First-principles data

Crystal & Symmetry & Method & Static relative permittivity & experiment \\
\hline
PtSnS4 & C2/m & r²SCAN and r²SCAN+rVV10 & 13 & - \\
Sr(HSeO3)2 (strontium hydrogen selenite) & P-1 & r²SCAN and r²SCAN+rVV10 & 7 & - \\
Cs2Ag2ZrTe4 & C222 & r²SCAN and r²SCAN+rVV10 & 8 & - \\
ZrVO4 & I4_1/a & r²SCAN+U and HSE06 & 34 & - \\
Ag2OF3 & P-1 & r²SCAN+rVV10 and HSE06 & 8 & - \\
SrRuO4 & I4_1/a & PBEsol+U & 25 & - \\
SrCa2V2O8 & R-3 & DFT (r2SCAN) & 16 & - \\
Sc2WO6 & P4_2/mnm & DFT (r2SCAN) & 34 & - \\
Co5GaS8 & F-43m & r²SCAN+U and HSE06 & 14 & - \\
AlCrF6 & R-3 & r²SCAN+U and HSE06 & 5 & - \\
Ba2RuO5 & I4mm & DFT (r2SCAN) & 11 & - \\
hawleyite (cadmium monosulfide) & - & DFT (r2SCAN) & 9 & CdS (hexagonal, P63mc): static permittivity 8.9 (single crystal) \\